First-principles data

According to PET-MAD-S 1.6 (machine-learned potential), a neutral S vacancy (next to 1 Be) in Cd2Be2S3Te in P3m1 (32-atom cell, from the pure elements) has a formation enthalpy of 1.9 eV. According to DFT (PBEsol), Zr(Ti)[0] (site 1 of 2) in Mo4Ti3ZrSi8 in C2, monoclinic (32-atom cell, μ_i = μ_i(pure element)) has a formation enthalpy of 0.2 eV. According to DFT (PBEsol), V(Zr)[0] in TaZr2C in P63/mmc, hexagonal (32-atom cell, μ_i = μ_i(pure element)) has a formation enthalpy of 4.8 eV. According to PBE+D3(BJ), V(O)[0] in α-SnO in P4/nmm, tetragonal (O-rich chemical potentials, 32 atoms per supercell, biaxial ε_∥ = +0.5% in (001)) has a formation enthalpy of 3.9 eV. At the DFT (PBE) level, V(N)[0] (site 3 of 4) in InAl5N6 in P2/m, monoclinic (24-atom cell, μ_i = μ_i(pure element)) (remark: doubtful: it includes the strain energy of another functional's geometry) shows a formation enthalpy of 4.2 eV. At the vdW-DF-C09 level, V(Zr)[0] (site 1 of 2) in TiZr4C5 in C2/m, monoclinic (30-atom cell, μ_i = μ_i(pure element)) (remark: doubtful: it includes the strain energy of another functional's geometry) shows a formation enthalpy of 9.6 eV. According to vdW-DF-C09, Li(i)[0] in BiSb3SeTe5 in Cm, monoclinic (30-atom cell, μ_i = μ_i(pure element)) (remark: doubtful: it includes the strain energy of another functional's geometry) has a formation enthalpy of -0.6 eV. According to MACE-MPA-0+D3(BJ) (machine-learned potential), Al(i)[0] in CuAu-ordered AlGaAs2 in P-4m2, tetragonal (32-atom cell, μ_i = μ_i(pure element)) has a formation enthalpy of 1.7 eV. At the MACE-MPA-0 (machine-learned potential) level, Ge(Si)[0] (site 1 of 2) in Ge2Si in P3m1, trigonal (supercell of 24 atoms, under germanium-rich conditions) shows a formation enthalpy of 0.0 eV. At the SevenNet-0 (machine-learned potential) level, V(B)[0] in hexagonal ReB2 (supercell of 54 atoms, under rhenium-rich conditions) shows a formation enthalpy of 0.6 eV. According to DFT (PBEsol), a neutral O vacancy (site 2 of 2) in Sc2GaAlO6 in R3 (40-atom cell, from the pure elements) (remark: doubtful: it includes the strain energy of another functional's geometry) has a formation enthalpy of 6.2 eV. At the MACE-MPA-0 (machine-learned potential) level, V(O)[0] (site 1 of 6) in Zr3HfO8 in Pmm2, orthorhombic (24-atom cell, μ_i = μ_i(pure element)) shows a formation enthalpy of 5.7 eV.